{"formula": "rhombohedral LiTaO₃ (lithium tantalate)", "sg": "R3c, No. 161", "case": "LiNbO₃-type, (01-12)[0-111] shear, other stress components relaxed", "xc": "r²SCAN", "remark": "this method missed its lab check", "ideal shear strength (first maximum of the true stress) [GPa]": 13.9, "theoretical strength as a fraction of the shear modulus (τth/μ)": 0.159}
{"formula": "Si–Si bond cleavage by HF in water at the (100)-like Si(OH)F-Si edge site of the H-terminated Si10 cage cluster", "case": "extra explicit waters: 3, etchant: 1 M, mechanism: associative", "xc": "ωB97M-V/SMD//B3LYP-D4", "remark": "this method missed its lab check", "G(reactant complex) − G(separated reactants) at 25 °C [kJ mol⁻¹]": 16.6, "Gibbs energy change at 25 °C on going from the separated reactants to transition state 1 (Si-F formation accompanied by 2 H transfers) [kJ mol⁻¹]": 37.3, "Gibbs energy change from the separated reactants to the first intermediate (adduct) at 25 °C [kJ mol⁻¹]": 21.2, "ΔG_TS2 (Si-Si breaking, T = 25 °C, relative to the free reactants) [kJ mol⁻¹]": 50.4, "ΔG(separated reactants → Int2) at 25 °C, with the bond cleaved and a new substituent on the central atom [kJ mol⁻¹]": 42.7, "Gibbs free energy of the product complex relative to the separated reactants at 25 °C [kJ mol⁻¹]": -85.9}
{"formula": "N_O in amorphous In-Ga-Zn-O (In:Ga:Zn = 3:2:1)", "case": "fourfold-coordinated O site, originally 1.87 Å from Ga, 2.04 and 2.09 Å from two Zn, 2.10 Å from In", "xc": "HSE06 (relaxed in HSE06)", "remark": "a learned potential made the glass; not checked against measurements, and a related check on crystals missed; the RPA puts such levels lower in energy; one site in one model; includes a lasting rearrangement of the glass", "(+/−) level's depth below the conduction band minimum [eV]": 1.15}
{"formula": "ZB gallium arsenide", "case": "substitutional potassium on the gallium site", "xc": "r2SCAN with HSE06 band edges", "remark": "not converged with the cell's size; spin-orbit coupling matters here, and is left out", "(0/−) level relative to the valence band maximum [eV]": 0.44, "(0/−) level's depth below the conduction band minimum [eV]": 0.91}